Calculated properties

G0W0+BSE run on CdTiO3 (space group Pnma) finished: optical reflectivity at a wavelength of 589 nm = 20.21 %, refractive index at 589 nm = 2.634
MS-B86bl run on Nb2AuC (space group P63/mmc), +3% biaxial strain in the (11-20) plane, other dimensions held finished: computed electronic band gap = 0.00 eV
TASK run on neptunium dihydride (NpH2) (space group Fm-3m, #225), +2.4% biaxial strain in the (001) plane (remark: not the ground state) finished: electronic density of states near the Fermi level (within about 0.2 eV) = 1.182 states/eV per atom, average electron speed at the Fermi level = 1.657 10⁵ m/s, degree of spin polarisation around EF = 81.91 %, largest local magnetic moment (spin contribution) = 4.097 Bohr magnetons
rev-vdW-DF2 run on Ta2WMoSe8 (space group P-6m2, #187), +1.6% uniaxial strain along [11-20] finished: volume = 21.5 Å³ per atom
PET-OMat-S (machine-learned potential) run on Rh4NiMn5 (space group P3m1) (remark: without LO-TO splitting) finished: maximum zone-center phonon frequency (no LO-TO splitting) = 304 cm⁻¹
WC run on Nb12AlSi5C6 (space group P-62m, #189) finished: computed electronic band gap = 0.00 eV
HSE06 run on Pb2GeSe4 (space group P21/m), on the lattice of Ba2GeSe4 finished: nearest-neighbor distance averaged over all atoms = 2.511 Å, average Pb-site bond length (11 nearest neighbors) = 3.584 Å
mTASK run on MgZrCoIn (space group F-43m) finished: directional harmonic mean hole mass ⟨1/mh*⟩⁻¹ = 1.011 mₑ